First-principles data

Task: estimate the PBEsol result for Al3ScN4 (#156).
Answer: formation energy -1.50 eV per atom

Task: estimate the PET-OMAD-S (machine-learned potential) result for defect chalcopyrite zinc gallium selenide.
Answer: formation energy -0.62 eV per atom